{"compound": "AgRhCa2N", "space_group": "P4/mmm", "method": "PET-OMat-S (machine-learned potential)", "remark": "without LO-TO splitting", "highest zone-center phonon [cm-1]": 753}
{"compound": "ZrMg2O4", "space_group": "Pbam", "method": "BLYP", "theoretical band gap [eV]": 3.86}
{"compound": "ordered In0.2Ga0.8N", "space_group": "I-4", "method": "PBEsol", "electron effective mass [m_e]": 0.12}
{"compound": "BeZn2S3", "space_group": "Imm2", "system": "at 3 GPa", "method": "DD-PBE0", "theoretical band gap [eV]": 4.35}
{"compound": "Tl2AsBi", "space_group": "I-42d", "method": "PET-OMAD-S (machine-learned potential)", "remark": "metallic, and in good metals electrons carry most of the heat; the lattice part leaves out scattering by electrons, so may be too high", "lowest optical phonon at the zone centre (negative if imaginary) [cm⁻¹]": 14.08, "mean lattice thermal conductivity at 300 K [W/(m K)]": 0.456, "lattice thermal conductivity across the c axis at 300 K [W/(m K)]": 0.485, "lattice thermal conductivity along the c axis at 300 K [W/(m K)]": 0.397, "mean lattice thermal conductivity at 300 K with a single isotope of each element [W/(m K)]": 0.456}
{"compound": "calcium hexafluorozirconate (CaZrF6)", "space_group": "C2/m", "method": "DSH", "theoretical band gap [eV]": 14.05}
{"compound": "In7As2Sb5", "space_group": "R3m", "method": "HSE06", "theoretical band gap [eV]": 0.00}
{"compound": "B2NP", "space_group": "P-4m2", "system": "at 6 gigapascals", "method": "HSE06", "theoretical band gap [eV]": 1.38}
{"compound": "GeSi9", "space_group": "I-4", "method": "PBEsol", "remark": "without LO-TO splitting", "highest zone-center phonon [cm-1]": 502}
{"compound": "In2YCsI6", "space_group": "R3", "method": "PBEsol", "hole mass (harmonic mean over directions) [m_e]": 0.594, "shear modulus (Hill average) [GPa]": 1.71, "Young's modulus (Hill average) [GPa]": 4.87, "elastic constant C11 [GPa]": 13.85, "elastic constant C12 [GPa]": 12.61, "elastic constant C13 [GPa]": 9.34}
{"compound": "ordered In0.5Ga0.25Al0.25N", "space_group": "P3m1", "method": "LDA", "remark": "doubtful: it includes the strain energy of another functional's geometry", "formation energy [eV/atom]": -0.60}
{"compound": "ZnHf4O2S", "space_group": "P-6m2", "method": "PBEsol", "formation energy [eV/atom]": -1.49}